First-principles data

rev-vdW-DF2 gives adsorbed HN(CH3)2 on the Ni-terminated (100) surface of δ-Ni2Si (axis convention b < a < c) a d(N_ads–Ni_surf), shortest of 2.01 Å and a C-N bond length of the adsorbed species of 1.48 Å.
rev-vdW-DF2 predicts that NH2 on Ni(111) has a d(N_ads–Ni_surf), shortest of 1.92 Å and a N-H bond length of the adsorbed species of 1.02 Å.